Computed values

Hf3ZrCo2 [Pmc21], Au substituting for Co (next to 5 Hf and 2 Zr), 1 in 8 by DFT-PBEsol -> substitution energy E_sub 0.0 eV
CuGaIrZn [I4̄m2] by LDA+SOC -> computed band gap 0.0 eV
AgAu₂CuNi₄Pb₈ [C2/m] by MACE-MPA-0 (machine-learned potential) -> S-wave velocity of the polycrystalline material 1.403 km s⁻¹, θ_D from elastic constants 166.6 K
Ga₄GeSe₇ [Pc], neutral Se monovacancy (site 6 of 7), 48-atom simulation cell, with respect to the elemental phases by DFT-r2SCAN -> formation enthalpy 2.0 eV